GGA-PBEsol run on Ti₃MoAl₂ (P3̄m1), (101̄0)-oriented surface, 7.7 Å film finished: E_vac − EF = 4.0 eV
r2SCAN+rVV10 run on MgPt2In (I4/mmm), (100) surface, 8.3 Å film finished: E_vac − EF = 4.3 eV
HSE run on Y₆Al₂C, film with its surfaces parallel to the (111) planes, about 11 Å thick (on the ordered crystal's own axes), with Sn for the outermost Al finished: E_vac − EF = 3.5 eV
WC run on WPt₃Ni (C2/c), (001)-oriented surface, 8.8 Å film finished: E_vac − EF = 5.3 eV
r²SCAN run on Ag₂In, film with its surfaces parallel to the (101) planes, about 8 Å thick ({610} on the underlying cubic axes) finished: E_vac − EF = 4.3 eV
r²SCAN run on CaFePN (P4/nmm), (100)-oriented surface, 7.3 Å film (remark: doubtful) finished: E_vac − EF = 3.4 eV
GGA-PBEsol run on Ba₄SnP (P4/mmm), (101)-oriented surface, 9.1 Å film finished: E_vac − EF = 1.8 eV
rVV10 run on Hf2Ti2Se5Te3 (Pm), sheet, 2 layers finished: E_vac − EF = 5.1 eV